- free-standing graphene sheet with a six-atom vacancy (one ring), O substituted at its 6 edge sites and one CO molecule on top, in its physisorption well: r2SCAN+rVV10 centre-of-mass height above the mid-plane of the sheet 2.16 Å, centre-of-mass distance from the centre of the defect measured parallel to the sheet 0.23 Å, angle between the line from the molecule's O to its C and the normal that points away from the sheet 77 degrees, net Bader charge on the molecule 0.00 e, minimum distance between C of the molecule and O of the sheet 3.14 Å, shortest distance from the molecule's O to the sheet's O 3.28 Å
- one NO molecule on free-standing monolayer h-BN with a six-atom hole (one ring) whose 6 rim atoms each carry one H, dissociated and chemisorbed: r2SCAN+rVV10 (remark: bonds of the sheet break open; the molecule pulls one of the sheet's atoms from its place; one such state, which may not be the lowest) centre-of-mass height above the mid-plane of the sheet 0.08 Å, centre-of-mass distance from the centre of the defect measured parallel to the sheet 1.64 Å, Bader charge of the molecule's atoms together -1.90 e, minimum distance between O of the molecule and B of the sheet 1.37 Å, shortest distance from the molecule's N to the sheet's N 1.36 Å, minimum distance between O of the molecule and H of the sheet 0.96 Å